DFT results

compound & case & functional & mean length of the stretching bonds [Å] \\
\hline
α-cristobalite SiO2(101) with 4.9 single silanols per nm² & band of the antisymmetric Si-O stretch of O bonded to two Si (one mode per cell) at the reacting site before the step O-SiMe3* + AlMe3 → O-AlMe2* + SiMe4 (earlier: SiMe3(NMe2) binds at O-H and loses NMe2 as HNMe2), 1.6 nm² cell & rev-vdW-DF2 & 1.640 \\